| compound | space group | case | method | remark | calculated band gap [eV] |
|---|---|---|---|---|---|
| PbAu2SiSe4 | I222 | cell parameters taken from BaAu2SiSe4 | optB88-vdW | - | 0.45 |
| Cs2MgSnSe4 (cesium magnesium tin selenide) | I-42m | - | PBEsol | - | 1.84 |
| In8P2As4BiSb | I-42m | - | PBEsol | - | 0.00 |
| BaSrMg2In6 | C222 | - | HSE06 | - | 0.00 |
| Cu3Al2GaSe6 (copper aluminum gallium selenide) | C2 | - | HSE06+D3 | - | 1.62 |
| RhCo7 | P-6m2 | +1.2% biaxial strain in the (11-20) plane | HSE06 | - | 0.00 |
| In2Al5As6Sb | R3m | uniaxial strain ∥ [1-100]: +1.5%, transverse dimensions constant | r2SCAN | doubtful: the gap is so narrow that the bands may be crossed or inverted | 0.05 |
| CrB-type LaGa | - | - | vdW-DF3-opt2 | - | 0.00 |